Simulation summary

Task: estimate the rev-vdW-DF2//r²SCAN+rVV10 result for the reaction Ru(tmm)(CO)3 → Ru(CO)3* + tmm* (Ru(tmm)(CO)3 = tricarbonyl(trimethylenemethane)ruthenium) at a full inhibitor layer of bis(dimethylamino)dimethylsilane (bound by SiMe2(NMe2)2 → SiC4H12N* + C2H6N*; 1.3 per nm²), less one molecule per cell, on clean TiSi2(001) with the C54 structure (1.57 nm² of surface per supercell) (remark: not checked against measurements; other bonds change too; the slab has a lower form).
Answer: reaction energy (from the separated reactants to the adsorbed products) -3.02 eV

Q: What does r²SCAN on r²SCAN+rVV10 geometries give for the reaction Si-OH + HF → Si-F + H2O of one molecule with one Si-OH bond in amorphous SiO2 containing one OH for every six silicon atoms (simulated as Si36O75H6) (one 1.62 Å bond chosen for a low-energy saddle point, first coordination shell 4 O around the attacked Si and 1 H + 1 Si around the leaving O, whose bond angle is 118°) (remark: the same calculation in r2SCAN+rVV10 missed its lab check on reaction energies; the glass is a bond-switching model)?
A: The reaction energy (from the free gas and the empty glass, with the by-product removed to the gas, negative if favourable) is -0.34 eV.

Task: estimate the rev-vdW-DF2//r²SCAN+rVV10 result for the reaction N-H* + SiMe3(NMe2) → N-SiMe3* + HNMe2 (SiMe3(NMe2) = (dimethylamino)trimethylsilane) on α-cristobalite SiO2(101) with a surface NH2 density of 4.9 nm⁻² (1.63 nm² of surface per supercell) (remark: not checked against measurements; the slab has a lower form; the surface is metastable, as it has a lower form).
Answer: reaction energy (from the separated reactants to the adsorbed products) -0.73 eV, reaction energy (from the separated reactants to the separated products) -0.39 eV and desorption energy of the gaseous product 0.34 eV

Q: What does optB88-vdW//rev-vdW-DF2 give for the reaction SiHOC(CH3)(CHC(CH3)(O))* → acac* + SiH* on Ru(10-11) (acac: acetylacetonate) (remark: not checked against measurements)?
A: The reaction energy (each species adsorbed separately) is -0.84 eV.

Q: What does RPBE//rev-vdW-DF2 give for the Ni(111)-mediated conversion of the SiOC(CH3)(CHC(CH3)(O)) adsorbate to acetylacetonate and Si adspecies (acac: acetylacetonate) (remark: not checked against measurements)?
A: The reaction energy (each species adsorbed separately) is 0.40 eV.

Task: estimate the rev-vdW-DF2 result for the elementary step Rh(C2H5)(PF3)2* + * → Rh(PF3)2* + C2H5* on Rh(111) (remark: this method puts whole depositions too far uphill).
Answer: reaction energy (each species adsorbed separately) 0.08 eV

Q: What does rev-vdW-DF2 give for the step SiH4* + Br* → SiH3* + HBr* on Mo(110) with a preadsorbed Br coverage of 3.6 nm⁻² (slab area 1.12 × 10⁻¹⁴ cm² per cell) (remark: not checked against measurements; an adsorbed state may be short-lived; it may split as it lands)?
A: The reaction energy (each species adsorbed separately) is 1.80 eV.

Q: What does RPBE//rev-vdW-DF2 give for Al(CH3)2Cl(ads) → Al(CH3)Cl(ads) + CH3(ads) on γ-TiAl(110) with Al termination (remark: this method puts whole depositions too far uphill)?
A: The reaction energy (each species adsorbed separately) is -0.13 eV.